Simulation summary

orthorhombic RbScGaF7 (space group Imma) was studied in evGW0@r²SCAN, where its median ħω of optical transitions equals 18.83 eV. monoclinic Ag3P11 (space group Cm) (+2% (100) biaxial strain) was studied in MN15-L, where its median ħω of optical transitions equals 4.558 eV. trigonal BiSeBr (space group P3m1) was studied in rev-vdW-DF2, where its median ħω of optical transitions equals 3.583 eV. Within SG4, orthorhombic BaIn4O7 (space group Pmmn) is found to have a median ħω of optical transitions of 7.162 eV.